DFT results

Formula & Space group & System & Method & Result \\
\hline
orthorhombic GaNb & Cmmm & - & DFT (LDA) & density of states within about 0.2 eV of the Fermi level 0.450 states/eV per atom; mean Fermi velocity 5.414 10⁵ m/s; Drude plasma energy (mean over directions) 5.489 eV; resistivity times mean free path, ρλ (mean over directions) 10.74 10⁻¹⁶ Ω m² \\
Pd3Cu & P63/mmc & - & DFT (LDA) & density of states within about 0.2 eV of the Fermi level 1.032 states/eV per atom \\
tetragonal MnHf$_2$ & I4/mmm & cell parameters taken from Ta$_2$Mn & DFT-HSE06 & density of states within about 0.2 eV of the Fermi level 0.696 states/eV per atom; mean Fermi velocity 4.459 10⁵ m/s \\
La2ZnAl3 & R-3m & - & DFT (LDA) & density of states within about 0.2 eV of the Fermi level 0.504 states/eV per atom; shear modulus (Hill average) 45.07 GPa; Young's modulus (Hill average) 112.1 GPa; elastic constant C11 136.6 GPa; elastic constant C12 36.31 GPa; elastic constant C13 44.87 GPa \\
hexagonal Cr$_3$Ta$_4$ & P6/mmm & +2.4% uniaxial deformation along [0001] & HISS+SOC & density of states within about 0.2 eV of the Fermi level 0.542 states/eV per atom; energy relative to the unstrained cell 9.028 meV/atom; uniaxial stress, positive in tension 8.144 GPa \\
tetragonal Pt$_2$CaBaN$_2$ & P-4m2 & - & DFT-HSE06 & density of states within about 0.2 eV of the Fermi level 0.239 states/eV per atom \\
orthorhombic ZnSrBaGe & Amm2 & - & DFT-PBEsol & density of states within about 0.2 eV of the Fermi level 0.666 states/eV per atom; mean Fermi velocity 2.207 10⁵ m/s; shear modulus (Hill average) 16.38 GPa; Young's modulus (Hill average) 41.31 GPa; Drude plasma energy (mean over directions) 1.636 eV; resistivity times mean free path, ρλ (mean over directions) 46.17 10⁻¹⁶ Ω m² \\
rhombohedral PdRhBa$_2$ & R3m & +1.5% uniaxial deformation along [1-100] & HISS+SOC & density of states within about 0.2 eV of the Fermi level 0.530 states/eV per atom; mean Fermi velocity 3.453 10⁵ m/s; energy relative to the unstrained cell 0.977 meV/atom; uniaxial stress, positive in tension 0.535 GPa \\
orthorhombic PdV & Pmma & +1.5% uniaxial deformation along [100] & DFT (LDA) & density of states within about 0.2 eV of the Fermi level 1.250 states/eV per atom; mean Fermi velocity 2.727 10⁵ m/s \\
orthorhombic Cu$_2$GeSe$_3$ & - & - & SG4 & density of states within about 0.2 eV of the Fermi level 0.152 states/eV per atom \\
PdNiGa & P4/nmm & - & BEEF-vdW & density of states within about 0.2 eV of the Fermi level 0.555 states/eV per atom \\
IrPtGeSi & Pmn21 & - & r²SCAN+rVV10 & density of states within about 0.2 eV of the Fermi level 0.129 states/eV per atom \\